gas-phase reaction BH2N(C(CH3)(NCH3))(CH3) → BHN(C(CH3)(NCH3))(CH3) + H
functional: r2SCAN-D4//PBE0-D3(BJ)
remark: not checked against measurements
reaction enthalpy at 298 K: 343.3 kJ/mol

VN [P-6m2], W_V, element-rich limits at μi = μi(pure element) or where a vacancy formation energy reaches zero, other compounds neglected
functional: r2SCAN
remark: not checked against measurements
solution energy (V-rich, W from bulk W): 1.34 eV
solution energy (N-rich, W from bulk W): -1.37 eV

interstitial oxygen near the interface between amorphous Al2O3 and the underlying amorphous InGaZnO4, 0.8 Å into the amorphous InGaZnO4 from interface 1, bonded to 1 O at charge +2, bonded to 1 Al + 1 Ga + 1 Zn at charge -2
functional: TASK
remark: one site in one model; the same calculation in HSE06 missed its lab check
effective correlation energy U (charge +1): 0.41 eV

the reaction Ni(tmeda)* → Ni* + tmeda* on Al/Ni-terminated NiAl(110), tmeda: tetramethylethylenediamine
functional: optB88-vdW//rev-vdW-DF2
remark: this method puts whole depositions too far uphill
reaction energy (each species adsorbed separately): 0.51 eV

alpha-cristobalite SiO2 (101) surface, single silanol coverage 4.9 /nm², reaction O-Hf(C5H5)(NMe2)2* + H2S → O-Hf(C5H5)(NMe2)(SH)* + HNMe2 (co-reactant's ligand exchange; following O-H* + HfCp(NMe2)3 → O-Hf(C5H5)(NMe2)2* + HNMe2; the grafted Hf is bonded to one O of the surface), surface supercell of 1.63 nm²
functional: r2SCAN+rVV10
Bader charge of the reacting Hf atom at the transition state: 2.44 e
Bader charge of the reacting N atom at the transition state: -1.23 e
Bader charge of the reacting S atom at the transition state: -0.48 e
Bader charge of the reacting H atom at the transition state: 0.36 e

gas-phase reaction HfI4 + Si(CH3)(OSiH3)3 → Hf(CH3)I3 + SiI(OSiH3)3, second reactant: a molecular model of a methyl; surface modeled: a low-k organosilicate
functional: ωB97X-D3(BJ)
Hf-I distance (reacting bond in the first reactant): 2.64 Å
Hf-I Mayer bond order (reacting bond in the first reactant): 1.26
Hirshfeld charge on the Hf in the first reactant: 0.39 e
Si-C distance (reacting bond in the second reactant): 1.84 Å
Si-C Mayer bond order (reacting bond in the second reactant): 1.22
Hirshfeld charge on the Si at the reaction site in the second reactant: 0.57 e

B at the coincidence-site interface formed by Ru(0001) and low (α) quartz SiO2(0001) with O termination, one solute per 0.82 nm² of interface, lattice-matched at 13:4 surface cells with a 13.9° twist, mismatch strain of -0.9% and -0.9% taken up by SiO2
functional: r2SCAN
remark: this method missed its lab check; an idealized interface, with no sites tried inside the SiO2; the fracture surfaces are metastable; the bare oxygen-rich face may have a lower form
Rice-Wang change in the work of separation per solute atom (negative if embrittling) (solute on the Ru fracture surface): 1.74 eV
change in the work of separation per area (solute on the Ru fracture surface): 0.34 J/m²

a-Ga-Zn-O (cation ratio Ga:Zn = 1:2), O atom (bonded to 2 Ga and 1 Zn; 3.17 Å from the defect) at interstitial H (charge +1; as a hydroxyl; nearest metals Zn at 2.3 Å, Zn at 2.4 Å, Ga at 2.5 Å, Zn at 2.5 Å and Zn at 2.6 Å)
functional: r2SCAN
remark: not checked against measurements; a learned potential made the glass; without the cell's charged background, about 0.2 eV higher per unit of positive charge; with the core hole its sign may differ
initial-state O 1s binding-energy shift (relative to its element's mean in the defect-free film): 0.45 eV
initial-state O 1s binding-energy shift (relative to the same atom without the defect): 0.07 eV

CF2 adsorbate on Ru(0001)
functional: r2SCAN+rVV10//rev-vdW-DF2
remark: the same calculation in rev-vdW-DF2 missed its lab check
formation energy (against HF(g), CH4(g) and H2(g)): 1.98 eV

a-Ga-Zn-O (cation ratio Ga:Zn = 2:1), Zn atom (bonded to 4 O; 3.95 Å from the defect) at an O vacancy holding one H (charge +1; as H on metal; the missing O was bonded to 3 Ga; nearest metals Ga at 1.8 Å, Ga at 2.0 Å, Ga at 2.3 Å, Ga at 3.3 Å and Zn at 3.4 Å)
functional: HSE06 on r2SCAN geometries
remark: such values missed their lab check; a learned potential made the glass
quadrupole coupling C_Q of ⁶⁷Zn: -29.1 MHz

F-43m InAs host with silicon incorporated at 3.12% of the indium lattice positions (5.6×10²⁰ cm⁻³), without spin-orbit coupling, r2SCAN+rVV10 cell size and shape kept as before doping, periodically spaced neutral dopants
functional: r2SCAN
remark: the same calculation in HSE06 missed its lab check; the sampled k-points may miss some valleys
rise of the absorption edge (undoped host with as many electrons in jellium): 1.417 eV
optical effective mass (undoped host with as many electrons in jellium): 0.237 m_e
unscreened plasma energy (undoped host with as many electrons in jellium): 1.80 eV

Cu2Al3 [P-3m1], off-center O on Cu's site
functional: LAK + defect scattering theory
remark: not checked against measurements; another form has nearly the same energy
residual resistivity in the dilute limit (averaged over directions): 25.6 μΩ cm per at.%

Pt2Si (103) surface [I4/mmm], outer planes as cut: Pt/Si/Pt/Pt at depths of 0.0/0.4/0.9/1.8 Å, axes: 4.0 × 4.0 × 6.0 Å
functional: RPBE//rev-vdW-DF2
remark: not checked against measurements
surface energy: 1.40 J/m²

LiNbO3-type LiTaO3, Si_O
functional: DD-RSH-CAM
remark: a further charge may be stable
highest stable charge: 6 e
lowest stable charge: -2 e

amorphous Al2O3 with 7.2 F per nm², reaction Al* + 3 F* + CO(g) → Al vacancy + AlF3(CO)(g) at a top Al atom (originally bonded to 2 O and 2 F), 1.11 nm² cell
functional: RPBE//r2SCAN+rVV10
remark: not checked against measurements; one patch of a glass that a learned potential made; the surface is metastable, as it has a lower form
overall reaction energy per atom removed: 1.24 eV

two-atom system of uncharged Kr and Pt in free space, head-on impact, CM-frame energies, lowest electronic state obtained
functional: scalar-relativistic PBE0
remark: not checked against measurements; lacks spin-orbit coupling, which matters here
distance of closest approach (at 1 eV): 2.033 Å
distance of closest approach (at 3 eV): 1.879 Å
distance of closest approach (at 10 eV): 1.667 Å
distance of closest approach (at 30 eV): 1.442 Å
distance of closest approach (at 100 eV): 1.179 Å

gaseous [CdMe2]2
functional: PBE0-D3(BJ)
dipole moment: 0.00 D
HOMO energy: -6.97 eV
calculated HOMO-LUMO gap: 6.26 eV
zero-point energy: 369.6 kJ/mol
standard entropy at 298 K: 512 J/(mol K)
harmonic wavenumber of the strongest infrared band: 696 cm-1

wurtzite GaN with Sc on 50% of the cation sites, (0001) film at 0% biaxial strain, one quasi-random Ga24Sc24N48 cell
functional: r2SCAN
remark: not checked against measurements
electromechanical coupling kt²: 23.0 %

the reaction Al(C2H5)Cl2* → AlCl2* + C2H5* on Al/Co-terminated CoAl(110)
functional: harmonic transition-state theory on RPBE//rev-vdW-DF2
log10 of the forward rate constant in s⁻¹ (200 °C): 4.3
log10 of the forward rate constant in s⁻¹ (300 °C): 5.6
log10 of the forward rate constant in s⁻¹ (400 °C): 6.5
log10 of the backward rate constant in s⁻¹ (300 °C, per site at unit coverages): 4.6
log10 of the reaction probability per collision from the gas (300 °C): -5.6

perovskite SrHfO3 with 2 interstitial H and 1 Sr vacancy in 8 formula units, lowest arrangement found, stress-free, space group Pm, pseudocubic axes a ≤ b ≤ c
functional: PBEsol
remark: not checked against measurements
lattice constant a: 4.041 Å
lattice constant b: 4.079 Å
lattice constant c: 4.094 Å
volume per formula unit: 67.49 Å³
mean bond angle at the anions that join octahedra: 155.9 degrees
largest deviation of a cell angle from 90°: 0.3 degrees

wurtzite-type AlN with chromium substituted on 25% of the cation sites, cell and ions relaxed to zero stress, single Al36Cr12N48 SQS cell
functional: HSE06
remark: the same calculation in r2SCAN+rVV10 missed its lab check
optical permittivity perpendicular to c: 6.05
optical permittivity along c: 5.71

a-Si3N4 surface bearing 4.3 NH2 groups and 4.3 NH groups per nm², reaction N-[C4H8O]* + Hf(MeCp)2Me(OMe) → N-Hf(MeCp)2(OMe)* + [C4H8O]Me* (Hf(MeCp)2Me(OMe) = methoxo(methyl)bis(methylcyclopentadienyl)hafnium) at a full inhibitor layer of butanal (bound by butanal → C4H8O*; 0.9 per nm²), supercell area of 1.16 nm²
functional: optB88-vdW//r2SCAN+rVV10
remark: not checked against measurements; a structure isn't fully relaxed; from a constrained structure, not a true saddle; its edge-sharing tetrahedra may be unusually reactive; one patch of a glass that a learned potential made; the slab has a lower form
transition-state energy (relative to the separated reactants): 3.09 eV
activation barrier (from the adsorbed state): 4.49 eV

bare W(110), N atom (in C2H6N; bonded to 2 C, and to 2 W of the surface) of the adsorbed product of the step SiMe3(NMe2) → SiMe3* + NMe2*, coverage 0.88 per nm²
functional: r2SCAN ΔSCF on r2SCAN+rVV10 geometries
remark: not checked against measurements; the product may have lower forms
core-level N 1s binding-energy shift (relative to N bonded to 2 C and Si in gaseous SiMe3(NMe2), after adding the adsorbate-free surface's work function): -0.20 eV
initial-state part of the N 1s shift (relative to N bonded to 2 C and Si in gaseous SiMe3(NMe2), after adding the adsorbate-free surface's work function): 2.72 eV
final-state (screening) part of the N 1s shift (relative to N bonded to 2 C and Si in gaseous SiMe3(NMe2), after adding the adsorbate-free surface's work function): -2.92 eV

gaseous ZrCl3(OEt)⁻, doublet, anion of: trichloro(ethoxo)zirconium
functional: ωB97X-D3(BJ)
zero-point energy: 1.988 eV